Computed values

HSE predicts that La2PtPdP2 in P-6m2 (-2% biaxial strain in the (0001) plane) has a wavenumber of the lowest-lying optical phonon at the Brillouin zone centre (negative if imaginary) of 56.99 1/cm.
GGA-PBEsol predicts that Cu3Au-type HfPt3 ((001) plane strained biaxially by -0.75%) has a wavenumber of the lowest-lying optical phonon at the Brillouin zone centre (negative if imaginary) of 116.5 1/cm.
HSE predicts that K2HfWO6 in Fm-3m has a wavenumber of the lowest-lying optical phonon at the Brillouin zone centre (negative if imaginary) of 108.6 1/cm.
vdW-DF3-opt1 predicts that TaPt2Al in P4/mmm has a wavenumber of the lowest-lying optical phonon at the Brillouin zone centre (negative if imaginary) of 82.22 1/cm.
GGA-PBEsol predicts that YScAl6 in P-6m2 has a wavenumber of the lowest-lying optical phonon at the Brillouin zone centre (negative if imaginary) of 141.2 1/cm, a phonon-limited in-plane resistivity ρab at room temperature of 23.81 μΩ cm, a phonon-limited electrical resistivity ρc at room temperature of 16.75 μΩ cm, a λe-ph of 0.367 and an electron mean free path at room temperature of 7.909 nm.
PET-OMat-S (machine-learned potential) predicts that Al2BN2P in Imm2 has a wavenumber of the lowest-lying optical phonon at the Brillouin zone centre (negative if imaginary) of 253.2 1/cm.
r²SCAN gives B5P3Sb2 in R3m (+1% biaxial strain in the (0001) plane) a wavenumber of the lowest-lying optical phonon at the Brillouin zone centre (negative if imaginary) of 83.77 1/cm.
GGA-PBEsol predicts that In2Ga5Sb7 in I-4m2 has a wavenumber of the lowest-lying optical phonon at the Brillouin zone centre (negative if imaginary) of 30.87 1/cm, an orientation-averaged phonon thermal conductivity at room temperature of 10.46 W/(m K), a lattice contribution to the thermal conductivity normal to the c axis at room temperature of 12.09 W/(m K) and a lattice thermal conductivity (κxx + κyy + κzz)/3 at room temperature with one isotope per element of 10.56 W/(m K).
GGA-PBEsol predicts that ScGa2AlN4 in P2/m has a wavenumber of the lowest-lying optical phonon at the Brillouin zone centre (negative if imaginary) of 136.8 1/cm, an ε∞ (isotropic average) of 7.892 and a n∞ (orientational average) of 2.809.
GGA-PBEsol predicts that Al3N2As in P3m1 has a wavenumber of the lowest-lying optical phonon at the Brillouin zone centre (negative if imaginary) of -34.75 1/cm.
rVV10 gives Ta2WMoSe8 in P3m1 a wavenumber of the lowest-lying optical phonon at the Brillouin zone centre (negative if imaginary) of 12.47 1/cm.
HSE gives BaPb3O4 in I4mm a wavenumber of the lowest-lying optical phonon at the Brillouin zone centre (negative if imaginary) of 54.91 1/cm.
GFN1-xTB (tight binding) predicts that ZrSe3 in P2_1/m (ε = +2% along [010], all other strain components zero) has a wavenumber of the lowest-lying optical phonon at the Brillouin zone centre (negative if imaginary) of 44.46 1/cm.
rVV10 gives CaAgSeCl in R-3m ((0001) plane strained biaxially by +1.5%) a wavenumber of the lowest-lying optical phonon at the Brillouin zone centre (negative if imaginary) of 48.74 1/cm.
GGA-PBEsol predicts that LaRuNAs in P4/nmm has a wavenumber of the lowest-lying optical phonon at the Brillouin zone centre (negative if imaginary) of 84.51 1/cm.
GGA-PBEsol gives PdB in Cmcm a wavenumber of the lowest-lying optical phonon at the Brillouin zone centre (negative if imaginary) of 167.3 1/cm.